DFT results

According to r2SCAN+rVV10, BiIn2Te3 (space group P-3m1) has a V/N of 31.7 Å^3/atom.

At the r²SCAN level, YAuS2 (space group P63/mmc) shows a V/N of 26.7 Å^3/atom.

According to r²SCAN, Ba3Ge2Si2 (space group Immm) has a V/N of 29.4 Å^3/atom.

At the r2SCAN+rVV10 level, MgHg2Se3 (space group Imm2) shows a V/N of 27.9 Å^3/atom.